First-principles data

Compound, Case, Theory, Length of the Si–O bond to the leaving group [Å]
the first intermediate in the aqueous cleavage of the Si-O bond of Si(OH)2F-OH by HF with H3PO4, "3 further explicit waters, etchant at 1 mol/L, its parts already together, associative path; at this point: adduct", B3LYP-D4/C-PCM, 1.688
third intermediate in the aqueous cleavage of the Si-O bond of Si(OH)3-OH by H3PO4, "4 further explicit waters, etchant at 1 mol/L, associative path; at this point: adduct", B3LYP-D4/C-PCM, 2.057